Simulation summary

With r2SCAN+rVV10, we obtain for the band of the Si-Si stretch of SiH2 bonded to two Si (mixed with the Si-Si stretch of SiH3 bonded to Si; motion of the slab's own bonds; one mode per cell) at the reacting site before the step Si2H5* → SiH* + SiH4(g) (at two bonded surface atoms (Si-Si2H5 and Si-H)) on Si(110) with adsorbed H covering the rest of the surface (A_cell = 1.3 nm²) (remark: less sure, as it couples to atoms that were held) a vibrational frequency in the harmonic approximation of 460 1/cm.
With r2SCAN+rVV10, we obtain for the band of the O-H stretch of OH bonded to Si (2 modes per cell) at the reacting site after the step O-H* + O-HfCl3* → (O)2HfCl2* + HCl (earlier: HfCl4 binds at O-H and loses Cl as HCl) on amorphous SiO2 surface with 4.1 OH groups per nm² (A_cell = 1.5 nm²) (remark: such values missed their lab check in r2SCAN+rVV10; one small patch, and a learned potential made the glass; the product may have lower forms) a harmonic vibrational frequency (intensity-weighted average) of 3831 1/cm, an anharmonic frequency (Morse estimate) of 3645 1/cm and a harmonic band position after H → D exchange of 2790 1/cm.
With r2SCAN+rVV10, we obtain for the band of the less bonded N-H stretch of hydrogen-bonded NH2 bonded to Si (one mode per cell) at the reacting site after the step N-H* + Hf(NMe2)4 → N-Hf(NMe2)3* + HNMe2 on NH2/NH-terminated β-Si3N4(0001) (6.0 NH2 nm⁻², 6.0 NH nm⁻²) (A_cell = 1.5 nm²) (remark: such values missed their lab check in r2SCAN+rVV10; the product may have lower forms) a vibrational frequency in the harmonic approximation of 3575 1/cm and a harmonic band position after H → D exchange of 2628 1/cm.